Calculated properties

formula & system & theory & remark & Cl 2p3/2 core-level shift (CLS) from the line of Cl bound to Hf in gas-phase HfCl$_{4}$ [eV] \\
\hline
non-crystalline SiO$_{2}$ carrying 4.1 Si-CH$_{3}$ terminations per nm² of surface & Cl atom (bonded to Hf; Cl-Hf 2.40 Å; one of 2 alike) of intact adsorbed HfCl4, areal coverage of 0.69 per square nanometer & PBEsol ΔSCF on r2SCAN+rVV10 geometries & not checked against measurements; one small patch, and a learned potential made the glass; at best metastable, as a reacted form is lower & -2.93 \\